Computed values

* a-InGaZnO4 model prepared by cooling at 3 K/ps, O atom (bonded to 2 In, 1 Ga and 1 Zn; 2.94 Å from the defect) at an O vacancy (charge +2; the missing O was bonded to 2 In and 2 Ga; nearest metals Ga at 2.0 Å, Ga at 2.3 Å, In at 2.5 Å, In at 2.5 Å and Ga at 3.0 Å): r2SCAN meta-GGA (remark: such values missed their lab check; a learned potential made the glass) quadrupole coupling C_Q of ¹⁷O 4.28 MHz, field-gradient asymmetry η 0.62
* amorphous SiO2 with 4.1 OH per nm², reaction [C2H3O2]* + MoF6 → F* + [C2H3O2]MoF5 at a full inhibitor layer of acetic acid (bound by AcOH + OH* → C2H3O2* + H2O; 3.4 per nm²), 1.45 nm² cell, gas at 10 Pa: transition-state theory on HSE06-D3(BJ)//r²SCAN+rVV10 (remark: not checked against measurements; an unconfirmed saddle; one patch of a glass that a learned potential made; the slab has a lower form; with estimated vibrations) Arrhenius activation energy of the reaction from the adsorbed state (400 °C) 1.56 eV, log10 of the rate constant of the reaction from the adsorbed state in s⁻¹ (400 °C) 1.5, log10 of the reverse rate constant in s⁻¹ (400 °C) -1.1, log10 of the reaction probability per collision (400 °C) -14.8